When BaAl$_2$ZrO$_6$ (R32, rhombohedral) is calculated with HSE06@PBE, the computed minimum direct energy gap is 4.977 eV. When ordered Ge$_{0.5}$Si$_{0.5}$C (P$\bar{6}$m2, hexagonal) (-0.5% uniaxial strain along [0001]) is calculated with vdW-DF-cx, the volume is 15.0 Å^3/atom. When a freestanding sheet of In$_2$GaSe$_4$ (+1.5% biaxial strain in its plane) is calculated with GGA-PBEsol (remark: doubtful), the electron work function is 4.17 eV. When rock-salt ZrN (Fm-3m) is calculated with WC, the electronic density of states near the Fermi level (within about 0.2 eV) is 0.337 states/eV per atom and the Fermi velocity averaged over the Fermi surface is 10.10 10⁵ m/s. When ordered Mo$_{0.5}$W$_{0.5}$N (P$\bar{6}$m2, hexagonal) (P-6m2 order with 8% unlike pairs) is calculated with r²SCAN, the cell length a is 2.861 Å, the lattice parameter c is 17.25 Å, the ρ$_{calc}$ is 12.54 g cm⁻³ and the mean NN distance is 2.176 Å. When a freestanding sheet of ordered In$_{0.5}$Ga$_{0.5}$S$_{0.5}$Se$_{0.5}$ is calculated with r²SCAN, the ionization energy is 6.23 eV. When LuScTa$_2$O$_8$ (P2, monoclinic) (-3% uniaxial strain along [001]) is calculated with GGA-PBEsol, the cell length a is 4.954 Å, the b is 5.707 Å, the lattice parameter c is 4.992 Å, the ρ$_{calc}$ is 8.355 g cm⁻³, the mean NN distance is 1.954 Å and the min. O–1NN distance is 1.891 Å. We ran rev-vdW-DF2 on MgGeO$_2$ (P4mm, tetragonal) and found that its volume is 15.5 Å^3/atom. When ordered W$_{0.75}$Mo$_{0.25}$ (R$\bar{3}$m, rhombohedral) (+1.2% biaxial strain in the (11-20) plane) is calculated with GGA-PBE, the electronic density of states near the Fermi level (within about 0.2 eV) is 0.498 states/eV per atom, the Fermi velocity averaged over the Fermi surface is 7.419 10⁵ m/s, the energy difference ΔE with respect to the unstrained lattice is 6.940 meV atom⁻¹ and the mean biaxial stress (tension positive) is 5.812 GPa. We ran DFT-LDA on ScGa2AlO6 (Cm) (+1.5% biaxial strain in the (100) plane) and found that its m$_e$* is 0.34 mₑ. When SiAsCl (Ima2, orthorhombic) (at 1 GPa) is calculated with HSE06@PBE, the computed minimum direct energy gap is 1.652 eV. We ran PET-OMAD-S (machine-learned potential) on Hf$_3$SnO$_8$ (Pmm2, orthorhombic) (-2% uniaxial strain along [100]) and found that its volume is 11.0 Å^3/atom. When MoCo$_3$ (P$\bar{6}$m2, hexagonal) is calculated with r²SCAN, the magnetic moment per atom is 1.20 μB/atom. We ran PBE+U on Gd2B4O9 (P-1) and found that its highest spin magnetic moment among all atomic sites is 6.840 μ_B. When ordered Ga$_{0.8}$Al$_{0.2}$As (I$\bar{4}$, tetragonal) is calculated with GGA-PBE, the volume is 23.7 Å^3/atom. We ran GGA-PBEsol on TaMn6Al3As3 (P-6m2) and found that its cell length a is 4.958 Å, its lattice parameter c is 8.240 Å, its ρ$_{calc}$ is 7.725 g cm⁻³, its mean NN distance is 2.508 Å, its min. Ta–1NN distance is 2.652 Å and its maximum first-shell bond length around tantalum is 3.191 Å.